Computed values

We ran DFT (r2SCAN) on Ca2 Co2 Ge2 N1 [C2/m, monoclinic] and found that its elastic stiffness C44 is 72.5 GPa, its elastic stiffness C55 is 48.0 GPa, its elastic stiffness C66 is 56.8 GPa, its elastic stiffness C15 is 0.8 GPa, its elastic stiffness C25 is 8.0 GPa and its elastic stiffness C35 is -16.6 GPa.
When Ag3Au3Al2 [P-62m] is calculated with DFT (r2SCAN), the interband contribution to ε2 at 0.5 eV is 73, the interband contribution to ε2 at 0.75 eV is 49, the interband contribution to ε2 at 1 eV is 39, the interband contribution to ε2 at 1.25 eV is 39, the interband contribution to ε2 at 1.5 eV is 27 and the interband contribution to ε2 at 2 eV is 21.